First-principles data

[r2SCAN on HSE06 geometries] rutile tin(IV) oxide in P4_2/mnm, antimony-zinc pair (SbSn–ZnSn), charge 0, spin 1/2, about Cs symmetry, nucleus: Sn with 6 O at 2.01 to 2.08 Å, 4.69 Å from the atom with the most spin (remark: the isotropic part lacks core polarization): ¹¹⁹Sn isotropic hyperfine parameter = 25.8 MHz, axial component b of the tin-119 hyperfine tensor (A∥ = A_iso + 2b) = 0.45 MHz